Simulation summary

r²SCAN+rVV10 predicts that a free-standing (101)-oriented film of polar orthorhombic HfO$_2$ (Pmn21, 8 cation layers thick) (indexed with a = 3.4 Å, b = 5.1 Å, c = 3.8 Å, no adsorbates, positive and negative faces defined by the polarization of the unrelaxed slab) (remark: not checked against measurements; the film left that phase as it relaxed, and what it became depends on the search) has an average bond distance in metal layer 7 counting from the positively polarised surface of 2.118 Å and an average bond distance in metal layer 8 counting from the positively polarised surface of 2.061 Å.

r²SCAN+rVV10 predicts that a free-standing (0001) film of 10 cation layers cut from wurtzite (P63mc) GaN (2×2 cell, with 3 × (OH⁻ added on the positive face and H⁺ added on the negative face) per 35 Å² cell) (remark: not checked against measurements) has an average bond distance in metal layer 7 counting from the positively polarised surface of 1.948 Å, an average bond distance in metal layer 8 counting from the positively polarised surface of 1.948 Å, an average bond distance in metal layer 9 counting from the positively polarised surface of 1.949 Å and an average bond distance in metal layer 10 counting from the positively polarised surface of 1.937 Å.

r²SCAN+rVV10 gives a freestanding (001)-oriented ZrO$_2$ thin film 12 cation layers thick, cut from the ferroelectric orthorhombic Pca2_1 phase (spontaneous polarization along c, positive termination takes up 1 OH⁻ and negative termination 1 H⁺, both per 27 Å²) (remark: not checked against measurements) an average bond distance in metal layer 7 counting from the positively polarised surface of 2.149 Å, an average bond distance in metal layer 8 counting from the positively polarised surface of 2.149 Å, an average bond distance in metal layer 9 counting from the positively polarised surface of 2.149 Å, an average bond distance in metal layer 10 counting from the positively polarised surface of 2.149 Å, an average bond distance in metal layer 11 counting from the positively polarised surface of 2.148 Å and an average bond distance in metal layer 12 counting from the positively polarised surface of 2.110 Å.

r²SCAN+rVV10 gives a freestanding (100)-oriented Hf$_{0.5}$Zr$_{0.5}$O$_2$ thin film 8 cation layers thick, cut from the ferroelectric orthorhombic Pca2_1 phase (pristine surfaces, after in-plane lattice relaxation, polar axis [001], Hf and Zr occupying alternate planes, areas and face polarity assigned from the unrelaxed cut) (remark: not checked against measurements; the film left that phase as it relaxed, and what it became depends on the search) an average bond distance in metal layer 7 counting from the positively polarised surface of 2.119 Å and an average bond distance in metal layer 8 counting from the positively polarised surface of 2.068 Å.